Simulation summary

| Compound | Symmetry | System | Theory | Vacuum work function [eV] |
|---|---|---|---|---|
| rhombohedral Ba4Sr8Ca | R-3m, rhombohedral | (10-113) surface plane, Ba4Sr8Ca termination above Ba4Sr8Ca | DFT (r2SCAN) | 2.5 |
| triclinic BaFe2IrO6(O2) | P-1, triclinic | (1-10) surface plane, O termination above O | DFT (r2SCAN) | 5.3 |
| B20 RuGe | - | (111) surface plane, 3 Ru termination above 3 Ge | DFT (r2SCAN) | 4.6 |
| Ni3Cu | Pm-3m | (110) surface, ending in NiCu over 2 Ni | DFT (r2SCAN) | 4.6 |
| hexagonal TbPt2Sn | P63/mmc, hexagonal | (0001) surface plane, Tb termination above Pt | DFT (r2SCAN) | 2.3 |
| B2 OsAl | - | (100) surface plane, half a layer of Al termination above Os | DFT (r2SCAN) | 4.1 |
| HfRh4Al3 | R-3m | (0001) surface, ending in Rh over Al, Rh and Hf | DFT (r2SCAN) | 4.5 |
| tetragonal Ta4Rh5 | I4/mmm, tetragonal | (100) surface plane, 2 Rh termination above Ta | DFT (r2SCAN) | 4.1 |
| orthorhombic Fe3Ni2Pd | Cmmm, orthorhombic | (010) surface plane, FeNi termination above FeNi | DFT (r2SCAN) | 4.4 |
| BaPtGe | P213 | (111) surface, ending in half a plane of Ba over Ge | DFT (r2SCAN) | 3.2 |
| hexagonal Zr6SnBi2 | P-62m, hexagonal | (0001) surface plane, Zr3Bi2 termination above Zr3Sn | DFT (r2SCAN) | 3.6 |
| monoclinic Y5Ta2O12 | C2/m, monoclinic | (001) surface plane, 2 O termination above Y | DFT (r2SCAN) | 2.6 |